{"formula": "a-In–Ga–Zn–O with cation ratio In:Ga:Zn = 2:1:1", "case": "In atom (with a share of the trapped electrons; neighbours O at 2.05, 2.13, 2.23 and 2.33 Å; nearest metal In at 2.72 Å; 5.37 Å from the defect) at interstitial H (charge -1; as a hydroxyl; nearest metals Zn at 2.5 Å, Zn at 2.6 Å, Ga at 2.7 Å, In at 2.8 Å and Ga at 3.0 Å)", "xc": "HSE06 on r2SCAN geometries", "remark": "such values missed their lab check, which had only other elements; a learned potential made the glass; the structure isn't a minimum in HSE06; metals trap two of the electrons, and in HSE06 such forms are almost never as stable as charge +1; includes a lasting rearrangement of the glass", "¹¹⁵In nuclear quadrupole coupling constant (C_Q) [MHz]": -222, "EFG asymmetry parameter η": 0.67}
{"formula": "a free-standing (101) film of 3 cation layers cut from tetragonal (P42/nmc) Hf0.5Zr0.5O2", "case": "indexed on a 3.6 × 3.6 × 5.2 Å cell, Hf and Zr in alternate planes, in-plane lattice relaxed, with areas as cut, bare", "xc": "r2SCAN on r2SCAN+rVV10 geometries", "remark": "not checked against measurements; the film left that phase as it relaxed, and what it became depends on the search", "slab energy in excess of the bulk crystal divided by the total area of both surfaces [J/m^2]": 1.037, "excess energy over the monoclinic bulk crystal (space group P21/c) [meV per cation]": 600.6, "absolute value of the vacuum-level discontinuity across the film [eV]": 0.02}